## Ta₃Nb₂CN₄ [#156], neutral vacant nitrogen site (site 4 of 4), 40-atom supercell
DFT (r2SCAN) results
mean outward shift of the defect site's first shell of neighbours: 0.022 Å
largest shift of a host atom: 0.025 Å

## SrIn₈(100) surface [#139], 19.6 Å thick
DFT (LDA) results
remark: doubtful: it includes the strain energy of another functional's geometry
surface energy: 0.5 J/m2

## ordered CsK₀.₇₅Rb₀.₂₅HgTe [#16]
DFT (r2SCAN) results
formation energy: -0.9 eV/atom

## ScTiNi₄AlGa [#44]
SevenNet-0 (machine-learned potential) results
volume: 14 Å³/atom

## NbNi2Si2 [I4/mmm], (100) surface, 7.2 Å film
HISS results
work function: 5.0 eV

## K₅H₄F [#71]
hybrid DFT (HSE06) results
lattice constant a: 3.954 Å
lattice constant b: 5.592 Å
lattice constant c: 19.82 Å
density: 1.655 g/cm³
mean distance to the nearest neighbour: 2.768 Å
shortest distance between two atoms: 2.724 Å

## In2Al2PSb3 [Cm], (010) surface, 8.7 Å film
hybrid DFT (HSE06) results
mean distance to the nearest neighbour: 2.554 Å
distance between the film's outermost nuclei: 7.435 Å
shortest distance between two atoms: 2.326 Å

## CsO₄Br(001) surface [#141], 14.8 Å thick
hybrid DFT (HSE06) results
electron affinity: 2.7 eV

## NbMo₂S₂Se₄ [#8], sheet, layer count 1
r2SCAN+D3(BJ) results
mean distance to the nearest neighbour: 2.479 Å
height between the outermost atoms: 3.361 Å
lattice constant a: 3.328 Å
lattice constant b: 17.27 Å

## Ga₅AsNSb₃ [#8]
BEEF-vdW results
remark: doubtful: it includes the strain energy of another functional's geometry
energy of mixing from Ga5As2Sb3 and Ga5N2Sb3 in the Cm structure: 0.299 meV/atom

## Pb3CdSSe3 [Cm]
DFT (LDA) results
remark: doubtful
electron effective mass: 0.20 m_e

## gamma-molybdenum monocarbide [#187], cobalt-for-molybdenum substitution, site fraction 1/18
PET-OMat-S (machine-learned potential) results
substitution energy: 2.4 eV